DFT results

We ran r²SCAN on NaSrCd2GeBi (P21/m) and found that its shear modulus of elasticity is 20 GPa and its Young's modulus of elasticity is 52 GPa.